Simulation summary

Crystal	Symmetry	System	Theory	Remark	Result
CH2NC(CH3)NC adsorbed on Co(0001)	-	-	rev-vdW-DF2	this method missed its lab check	E$_{form}$ (ref. CH$_{4}$(g), NH$_{3}$(g), H$_{2}$(g)) 4.86 eV
fluorine substituting for oxygen in amorphous indium gallium zinc oxide (In:Ga:Zn = 1:1:2)	-	O site originally coordinated by two Ga (1.79, 1.85 Å) and one Zn (1.94 Å), Fermi level at the CBM, referenced to ½F$_{2}$ and ½O$_{2}$	r2SCAN	a learned potential made the glass; not checked against measurements; one site in one model	formation energy in charge state +1 -0.74 eV
BO on Si-terminated MnP-type RhSi(011), axes b < a < c	-	-	r²SCAN+rVV10//rev-vdW-DF2	the same calculation in rev-vdW-DF2 missed its lab check	E$_{form}$ (ref. BH$_{3}$(g), H$_{2}$O(g), H$_{2}$(g)) -2.10 eV
PH on the (211) surface of rhodium	-	-	rev-vdW-DF2	this method missed its lab check	formation energy referenced to gas-phase PH$_{3}$ and H$_{2}$ -2.95 eV
NbN (niobium nitride)	#187	neutral nitrogen monovacancy, Δμ$_{i}$ ≤ 0 and vacancy E$_{f}$ ≥ 0 as the only bounds on the rich limits, no limits from other compounds	RPBE on r²SCAN geometries	not checked against measurements	Nb-rich formation energy 1.82 eV; N-rich formation energy 3.73 eV
interstitial F in amorphous In-Zn-O with an In/Zn atomic ratio of 1/5	-	site where it relaxes to a fluoride ion in the -1 charge state, d(F–Zn) = 2.10 Å, d(F–In) = 2.21, 2.28 Å, E$_{F}$ = E$_{C}$, μ_F = ½E(F$_{2}$)	HSE06 (relaxed in HSE06)	a learned potential made the glass; not checked against measurements; one site in one model	formation energy in charge state -1 -3.27 eV
BO adsorbed on the Al/Rh termination of RhAl(110)	-	-	RPBE//rev-vdW-DF2	the same calculation in rev-vdW-DF2 missed its lab check	E$_{form}$ (ref. BH$_{3}$(g), H$_{2}$O(g), H$_{2}$(g)) -1.73 eV
SiH$_{2}$Cl on the Si-terminated (10$\bar{1}$2) surface of TaSi$_{2}$	-	-	optB88-vdW//rev-vdW-DF2	the same calculation in rev-vdW-DF2 missed its lab check	E$_{form}$ (ref. SiH$_{4}$(g), HCl(g), H$_{2}$(g)) -1.58 eV